Simulation summary

We ran LDA on MoSiC₂ (P6₃mc, hexagonal) and found that its elastic modulus C33 is 472.2 GPa and its elastic modulus C44 is 77.96 GPa.
When TlCsI₂ (P4/mmm, tetragonal) is calculated with PBE, the elastic modulus C33 is 26.51 GPa, the elastic modulus C44 is 2.06 GPa, the Poisson's ratio (Voigt–Reuss–Hill average) is 0.339, the aggregate compressional wave velocity V_P is 1.856 km/s, the polycrystalline transverse sound velocity is 0.916 km/s and the Debye temperature from elastic wave velocities is 86.18 K.
When Al₃ScO₆ (R3, rhombohedral) is calculated with PBEsol, the elastic modulus C33 is 356.6 GPa, the elastic modulus C44 is 116.6 GPa, the Poisson's ratio (Voigt–Reuss–Hill average) is 0.268, the aggregate compressional wave velocity V_P is 9.730 km/s, the polycrystalline transverse sound velocity is 5.476 km/s and the Debye temperature from elastic wave velocities is 864.7 K.
When ordered Cd₀.₅Zn₀.₅Se (P3m1, trigonal) is calculated with PBEsol, the elastic modulus C33 is 106.2 GPa, the elastic modulus C44 is 16.01 GPa, the Poisson's ratio (Voigt–Reuss–Hill average) is 0.346, the aggregate compressional wave velocity V_P is 3.858 km/s, the polycrystalline transverse sound velocity is 1.870 km/s and the Debye temperature from elastic wave velocities is 213.1 K.